At the r²SCAN level, the (001) surface of TiAl (space group I4₁/amd) (film thickness 13.1 Å) shows an E_surf of 1.76 J/m2.

At the r²SCAN level, the (100) surface of Bf-TiB (film thickness 9.8 Å) shows an E_surf of 3.38 J/m2.

At the r²SCAN level, the (10-10) surface of TiPd2In (space group P63/mmc) (11.4 Å film) shows an E_surf of 1.74 J/m2.

At the r²SCAN level, the (110) surface of Ta₂Mo (space group I4/mmm) (film thickness 4.5 Å) shows an E_surf of 2.79 J/m2.

At the LDA level, the (11-20) surface of Ti2Co2NiSi4 (space group P-3m1) (5.7 Å film) (remark: doubtful: it includes the strain energy of another functional's geometry) shows an E_surf of 2.23 J/m2.

At the r²SCAN level, the (100) surface of Sr₅CaZn₆ (space group Cmmm) (film thickness 8.0 Å) shows an E_surf of 0.63 J/m2.

At the HSE level, the (100) surface of Sc₄TiSb₅ (space group I4/mmm) (film thickness 8.1 Å) (remark: doubtful: it includes the strain energy of another functional's geometry) shows an E_surf of 1.06 J/m2.

According to r²SCAN, the (112̄0) surface of Hf₂ZrN₂ (space group R3m) (film thickness 9.6 Å) has an E_surf of 2.38 J/m2.

According to HSEsol, the (010) surface of Ga₂S₂Te (space group Cc) (film thickness 6.9 Å) (remark: doubtful: it includes the strain energy of another functional's geometry) has an E_surf of 0.55 J/m2.

At the PET-OMat-S (machine-learned potential) level, the (010) surface of orthorhombic Cr₂B (film thickness 5.5 Å) shows an E_surf of 3.56 J/m2.

According to HISS, the (100) surface of MoSi2-type Au₂Al (space group I4/mmm) (film thickness 6.7 Å) (remark: doubtful: it includes the strain energy of another functional's geometry) has an E_surf of 1.33 J/m2.

According to HSE, the (001) surface of ZrNiSi₂ (space group Cmcm) (film thickness 13.4 Å) (remark: doubtful: it includes the strain energy of another functional's geometry) has an E_surf of 1.58 J/m2.